Formula; Space group; Theory; Result
RaMg2(AsO4)2; R-3; r²SCAN; "As-site V_zz -6.16 ×10²¹ V/m²; asymmetry parameter of the electric field gradient at As 0.00; magnitude of e²qQ/h at the As site 46.3 MHz; highest NQR transition frequency for As 23.1 MHz"
CsTmSnCl6; P312; r2SCAN+rVV10 shifted to the HSE06 gap; "long-wavelength index of refraction 1.75; optical dielectric constant 3.06; refractive index n (λ = 589 nm) 1.79; Δn (long-wavelength limit) 0.044; Δn at 589 nm 0.052; Abbe number (ν_d) 23"
GaAl3Sb4; P-43m; r2SCAN+rVV10; conduction-band effective mass 0.14 m0
Cs2Zn3PuF12; C2/m; r2SCAN+U; formation enthalpy -3.05 eV per atom
ZrSn2; Fddd; r²SCAN; density of states at the Fermi level with spin-orbit coupling 0.34 per eV per atom
Yb2(CN2)3; R-3c; HSE06; computed direct gap E_g^dir 3.32 eV
KCdPdCl6; C2; r2SCAN+rVV10; "number of electrons in occupied 3p states per K atom 6.0; band center ε_3p − E_VBM of occupied K states -12.18 eV; number of electrons in occupied 4d states per Cd atom 10; band center ε_4d − E_VBM of occupied Cd states -7.31 eV; number of electrons in occupied 4d states per Pd atom 8.4; band center ε_4d − E_VBM of occupied Pd states -3.25 eV"
MnFe3S4; P-43m; r²SCAN; "S-site V_zz -1.63 ×10²¹ V/m²; asymmetry parameter of the electric field gradient at S 0.15; magnitude of e²qQ/h at the S site 2.74 MHz; highest NQR transition frequency for S 1.38 MHz"
Sc4RhZn2Ga; R-3m; r²SCAN; atomic volume 18.0 Å^3/atom
C10H10O4S2; P-1; r2SCAN+rVV10; "mean net atomic charge of C from Bader analysis 0.27 e; mean net atomic charge of H from Bader analysis 0.21 e; mean net atomic charge of O from Bader analysis -1.24 e; mean net atomic charge of S from Bader analysis 0.10 e"
HfCoZn3; P21/m; r²SCAN; density of states at the Fermi level 0.35 per eV per atom
La3Ni8Rh; R-3m; r²SCAN; atomic volume 15.4 Å^3/atom